Calculated properties

formula; system; functional; remark; result
aqueous cleavage of the Si-O bond of Si(OSiH3)2(SiH3)-OSiH3 (a cluster model of silicon's native oxide) by water; associative route in pure H₂O, 3 explicit waters in addition to the reactants; PBE0-D3(BJ)/SMD//B3LYP-D4; "this method missed its lab check; in ωB97M-V/SMD it lies below a neighboring minimum, so is no barrier from that side"; Gibbs free energy of TS2 (Si–O bond cleavage with H transfer) relative to the separated reactants at 25 °C 71.1 kJ/mol
aqueous cleavage of the Si-Si bond of SiH3-SiH3 (a cluster model of silicon) by HO2⁻ (keeping its O-O bond); 1 M etchant, 3 more waters treated explicitly, associative channel; PBE0-D3(BJ)/SMD//B3LYP-D4; "this method missed its lab check; no saddle was found, so a constrained structure stands in for it"; ΔG(TS2, Si–Si cleavage) vs. separated reactants at 25 °C 62.4 kJ/mol
aqueous-phase scission of the yttrium–oxygen bond in Y(OH)F(H2O)-OY(OH)2(H2O) (a molecular model for Y2O3) by HF; with 3 extra explicit water molecules and 1 M etchant, route where the new group first attaches to the metal; PBE0-D3(BJ)/SMD//B3LYP-D4; "this method missed its lab check; in ωB97M-V/SMD it lies below a neighboring minimum, so is no barrier from that side; includes the metal's uptake of water; the metal may hold too few waters; forms with a further bridge, which can be much lower, were left out"; Gibbs free energy of TS2 (2 H transfers) relative to the separated reactants at 25 °C -77.4 kJ/mol
the aqueous cleavage of the Si-N bond of Si(NHSiH3)F2-NHSiH3 (a cluster model of silicon nitride) by water; 3 further explicit waters, in pure water, associative path; ωB97M-V/C-PCM//B3LYP-D4; "this method missed its lab check; in ωB97M-V/SMD it lies below a neighboring minimum, so is no barrier from that side"; "Gibbs free energy change from the isolated reactants to the second transition state (hydrogen transfer) at 25 °C 36.6 kJ/mol; ΔG‡ for H transfer via TS3 measured from the separated reactants at 25 °C 39.5 kJ/mol"
aqueous-phase scission of the germanium–oxygen bond in GeCl(OH)2-OGeH3 (a molecular model for GeO2) by HCl; associative route in 1 M pre-associated etchant with 3 extra explicit solvent waters; LC-ωPBE-D3(BJ)/SMD//B3LYP-D4; "this method missed its lab check; in ωB97M-V/SMD it lies below a neighboring minimum, so is no barrier from that side"; Gibbs free energy change from the isolated reactants to the second transition state (hydrogen transfer) at 25 °C 25.2 kJ/mol
HF2⁻-induced splitting of the Si–N bond of the water-solvated silicon nitride cluster Si(NH2)3-NHSiH3; 1 M etchant, 3 more waters treated explicitly, associative channel; DLPNO-CCSD(T)/CBS//B3LYP-D4 plus ωB97M-V/SMD solvation; "this method missed its lab check; in ωB97M-V/SMD it lies below a neighboring minimum, so is no barrier from that side"; Gibbs free energy change from the isolated reactants to the second transition state (hydrogen transfer) at 25 °C 33.3 kJ/mol
aqueous cleavage of the Si-N bond of Si(NH2)2(OH)-NHSiH3 (a cluster model of silicon nitride) by NH2OH (by its O); 1 M etchant, 3 more waters treated explicitly, associative channel; r²SCAN-D4/SMD//B3LYP-D4; "this method missed its lab check; in ωB97M-V/SMD it lies below a neighboring minimum, so is no barrier from that side"; Gibbs free energy change from the isolated reactants to the second transition state (hydrogen transfer) at 25 °C 2.2 kJ/mol
aqueous Si-N bond scission in Si(NH2)3-NHSiF3 (a cluster representing silicon nitride) by HF in the presence of H3O⁺; associative route in 1 M pre-associated etchant with 3 extra explicit solvent waters; ωB97M-V/SMD//B3LYP-D4; "this method missed its lab check; in ωB97M-V/SMD it lies below a neighboring minimum, so is no barrier from that side"; Gibbs free energy of TS2 (2 H transfers) relative to the separated reactants at 25 °C -36.1 kJ/mol
neutral Si–N hydrolysis of Si(OH)3-NH2 (Si3N4 cluster model) in water; associative route in pure H₂O, 4 explicit waters in addition to the reactants; PBE0-D3(BJ)/SMD//B3LYP-D4; "this method missed its lab check; in ωB97M-V/SMD it lies below a neighboring minimum, so is no barrier from that side"; Gibbs free energy of TS2 (2 H transfers) relative to the separated reactants at 25 °C 35.2 kJ/mol
Si–O bond cleavage in Si(OH)2F-OSi(OH)3 (SiO2 cluster model) by HF2⁻ and NH4⁺ in aqueous solution; associative route in 1 M pre-associated etchant with 3 extra explicit solvent waters; ωB97M-V/C-PCM//B3LYP-D4; "this method missed its lab check; in ωB97M-V/SMD it lies below a neighboring minimum, so is no barrier from that side"; Gibbs free energy of TS2 (2 H transfers) relative to the separated reactants at 25 °C 41.9 kJ/mol
acid hydrolysis of the Si–N bond in the silicon nitride cluster model Si(NH2)2F-NHSiH3 by H3O⁺ in aqueous solution; 1 M etchant, 6 more waters treated explicitly, associative channel; ωB97M-V/SMD//B3LYP-D4; "this method missed its lab check; in ωB97M-V/SMD it lies below a neighboring minimum, so is no barrier from that side"; "Gibbs free energy of TS2 (2 H transfers) relative to the separated reactants at 25 °C -17.3 kJ/mol; Gibbs free energy of TS5 (H transfer) relative to the separated reactants at 25 °C -51.0 kJ/mol"
aqueous Si-N bond scission in SiF3-NHSiH3 (a cluster representing silicon nitride) by HF in the presence of H3O⁺; associative route in 1 M pre-associated etchant with 3 extra explicit solvent waters; ωB97M-V/SMD//B3LYP-D4; "this method missed its lab check; in ωB97M-V/SMD it lies below a neighboring minimum, so is no barrier from that side"; Gibbs free energy change from the isolated reactants to the second transition state (hydrogen transfer) at 25 °C 17.3 kJ/mol